We ran r²SCAN on Y5Ge3S (P6_3/mcm) and found that its electrons per atom (filled shells, S 3p) is 4.6 and its band centre from the Fermi level (filled shells, S 3p) is -4.96 eV.
When MgMn3Cl8 (R-3m) is calculated with r2SCAN+U+rVV10, the electrons per atom (filled shells, Mn 3d) is 5.2, the band centre from the valence band top (filled shells, Mn 3d) is -2.77 eV, the electrons per atom (filled shells, Cl 3p) is 5.6 and the band centre from the valence band top (filled shells, Cl 3p) is -2.57 eV.
We ran r²SCAN on ThRb2TeO6 (Fm-3m) and found that its electrons per atom (filled shells, Te 5s) is 0.7, its band centre from the valence band top (filled shells, Te 5s) is -8.86 eV, its electrons per atom (filled shells, Te 5p) is 1.3, its band centre from the valence band top (filled shells, Te 5p) is -4.79 eV, its electrons per atom (filled shells, O 2p) is 4.9 and its band centre from the valence band top (filled shells, O 2p) is -1.76 eV.
When Ni5AuGa4 (P4/mmm) is calculated with r²SCAN, the electrons per atom (filled shells, Ni 3d) is 8.9, the band centre from the Fermi level (filled shells, Ni 3d) is -2.00 eV, the electrons per atom (filled shells, Au 5d) is 9.7, the band centre from the Fermi level (filled shells, Au 5d) is -4.70 eV, the electrons per atom (filled shells, Ga 4s) is 1.1 and the band centre from the Fermi level (filled shells, Ga 4s) is -7.82 eV.
When Pt4La3As4 (Immm) is calculated with r²SCAN, the electrons per atom (filled shells, La 5d) is 2.1, the band centre from the Fermi level (filled shells, La 5d) is -2.96 eV, the electrons per atom (filled shells, La 4f) is 0.2, the band centre from the Fermi level (filled shells, La 4f) is -2.25 eV, the electrons per atom (filled shells, Pt 5d) is 8.9 and the band centre from the Fermi level (filled shells, Pt 5d) is -3.64 eV.
We ran r2SCAN+U+rVV10 on MnC4H4O4·4H2O (P-1) and found that its electrons per atom (filled shells, Mn 3d) is 5.1, its band centre from the valence band top (filled shells, Mn 3d) is -1.89 eV, its electrons per atom (filled shells, H 1s) is 0.5, its band centre from the valence band top (filled shells, H 1s) is -6.63 eV, its electrons per atom (filled shells, C 2p) is 2.3 and its band centre from the valence band top (filled shells, C 2p) is -5.61 eV.
When Ba2Cm(BO3)2Cl (P2_1/m) is calculated with r²SCAN, the electrons per atom (filled shells, B 2p) is 1.1, the band centre from the valence band top (filled shells, B 2p) is -4.84 eV, the electrons per atom (filled shells, O 2p) is 5.0, the band centre from the valence band top (filled shells, O 2p) is -3.23 eV, the electrons per atom (filled shells, Cl 3p) is 5.8 and the band centre from the valence band top (filled shells, Cl 3p) is -2.91 eV.
When Fe(C4H4N8)(SCN)2·2H2O (P-1) is calculated with r2SCAN+rVV10, the electrons per atom (filled shells, N 2p) is 3.0, the band centre from the valence band top (filled shells, N 2p) is -5.88 eV, the electrons per atom (filled shells, H 1s) is 0.5, the band centre from the valence band top (filled shells, H 1s) is -8.65 eV, the electrons per atom (filled shells, S 3p) is 4.3 and the band centre from the valence band top (filled shells, S 3p) is -2.99 eV.